Computed values

α-Al<sub>2</sub>O<sub>3</sub>(0001) hydroxylated to 15.3 bridging OH/nm², reaction O-WF5* + H2O → O-WF4(OH)* + HF (co-reactant's ligand exchange; following O-H* + WF6 → O-WF5* + HF; the grafted W is bonded to one O of the surface), 1.37 nm² cell
functional: r2SCAN+rVV10
highest occupied level of the slab relative to the vacuum level before the reaction: -6.95 eV
E<sub>LUMO</sub> − E<sub>vac</sub> of the slab before reaction: -4.42 eV
out-of-plane dipole moment change per cell from the starting surface to the transition state (outward positive): -0.17 e Å

the reaction H2O* → OH* + H* on Ru(0001) precovered with 2.5 acac per nm², 1.59 nm² cell, acac: acetylacetonate
functional: rev-vdW-DF2
remark: this method missed its lab check on clean surfaces' barriers
forward activation barrier from the adsorbed reactant: 1.26 eV
reverse E<sub>a</sub> relative to isolated adsorbed products: 1.25 eV

F-43m SiGe host with selenium incorporated at 3.12% of the germanium lattice positions (7.3×10²⁰ cm⁻³), ordered alloy, periodic array of neutral dopants, at the undoped r2SCAN lattice, no spin-orbit coupling
functional: TASK on r2SCAN geometries
remark: not checked against measurements; its carriers are neither clearly free nor bound
calculated average in-gap impurity band energy relative to the VBM: 1.01 eV
calculated lowest energy of the dopant-induced band in the gap, referenced to the top of the valence band: 0.53 eV
calculated E<sub>top</sub> − E<sub>VBM</sub> for the impurity band in the gap: 1.20 eV
electron filling of the in-gap dopant band: 95 %
percentage selenium character of the dopant-induced band in the gap: 14 %
total projected weight of the in-gap impurity states on Se's neighbors: 38 %

transition state of the gas-phase oxidative addition Rh(MeCp) + CH3CH2I → Rh(C2H5)(MeCp)I, triplet path
functional: ωB97X-D3(BJ)
modulus of the imaginary frequency ω‡: 220 1/cm
additional inter-reactant Rh–H bond distance: 1.94 Å
Mayer bond order (MBO) of the additional Rh–H bond linking the reactants: 0.14
Σq_Hirshfeld (atoms of reactant 1): -0.06 e
sum of atomic spin populations over the first reactant: 1.68

bare Cu(100), ordered monolayer of the carboxylic acid C7HF5O2 (R-COOH → RCOO* + ½ H2, R = pentafluorophenyl), 3.16 molecules per nm², 2 per cell
functional: r2SCAN+rVV10 on rev-vdW-DF2 geometries
remark: this kind of calculation missed its lab check; such changes were mostly too negative
Φ<sub>coated</sub> − Φ<sub>uncoated</sub>: 0.08 eV

amorphous LaAlO3, reaction Al-O + H2 → Al-H + H-O of one molecule with one Al-O bond, at one 1.78 Å bond picked as typical, with the attacked Al bonded to 4 O, and the leaving O to 2 Al and 1 La at angles of 114° and 122° to the bond, at the transition state
functional: r2SCAN+rVV10
remark: a learned potential made the glass; other bonds change too
Bader charge on the attacked Al atom: 2.46 e
net Bader charge on the departing O: -1.49 e
Bader charge on the attacking H atom of the molecule: -0.30 e
Bader charge q(H) of the transferred atom: 0.18 e

indium zinc oxide (amorphous, 2 In per 1 Zn), In atom (bonded to 4 O; to 5 O without the defect; 2.34 Å from the defect) at an O vacancy (charge +2; the missing O was bonded to 3 In; nearest metals In at 2.3 Å, In at 2.3 Å, In at 2.4 Å, Zn at 3.1 Å and In at 3.6 Å)
functional: HSE06 on r2SCAN geometries
remark: such values missed their lab check, which had only other elements; a learned potential made the glass
¹¹⁵In NQCC (C_Q): 254 MHz

lone rhenium atom on a free-standing one-layer 1T-PtSe<sub>2</sub> membrane with two Se vacancies, one in each face and as near each other as possible, where it lands, in a periodic sheet of 46 atoms
functional: HSE06+rVV10 on r2SCAN+rVV10 geometries
highest occupied molecular orbital (HOMO) energy with respect to the vacuum on the atom's side of the sheet: -5.63 eV
E<sub>LUMO</sub> − E<sub>vac</sub> (atom side): -4.49 eV